First-principles data

## reaction of SiH2I2 with Si2Cl6 to form SiH2ISiCl3 and SiCl3I in the gas phase
ωB97M-V//ωB97X-D3(BJ) results
remark: not checked against measurements
enthalpy change of the reaction at 298 K: 2.1 kJ/mol
reaction Gibbs energy ΔrG at 100 °C and 1 bar: -3.2 kJ/mol
reaction Gibbs energy ΔrG at 200 °C and 1 bar: -5.0 kJ/mol
reaction Gibbs energy ΔrG at 300 °C and 1 bar: -6.9 kJ/mol
reaction Gibbs energy ΔrG at 400 °C and 1 bar: -8.8 kJ/mol

## gas-phase reaction BBr2NH2 + NH3 → BBr(NH2)2 + HBr
r²SCAN-D4//ωB97X-D3(BJ) results
enthalpy change of the reaction at 298 K: -25.7 kJ/mol

## gas-phase ligand exchange between Si(CH3)3(OCH3) and Al(CH3)3 to form Si(CH3)4 and Al(CH3O)(CH3)2
CCSD(T)//ωB97X-D3(BJ) results
remark: not checked against measurements
enthalpy change of the reaction at 298 K: -38.1 kJ/mol

## gas-phase reaction MoH2Cp2 + Si(NH2)(OSiH3)3 → MoH2(NH2)Cp + Si(OSiH3)3(cyclo[CHCHCHCHCH]), second reactant: a molecular model of an amino group on oxide; surface modeled: silicon oxynitride
ωB97M-V//ωB97X-D3(BJ) results
remark: not checked against measurements
enthalpy change of the reaction at 298 K: 252.8 kJ/mol
reaction Gibbs energy ΔrG at 100 °C and 1 bar: 244.1 kJ/mol
reaction Gibbs energy ΔrG at 200 °C and 1 bar: 241.4 kJ/mol
reaction Gibbs energy ΔrG at 300 °C and 1 bar: 238.6 kJ/mol
reaction Gibbs energy ΔrG at 400 °C and 1 bar: 235.6 kJ/mol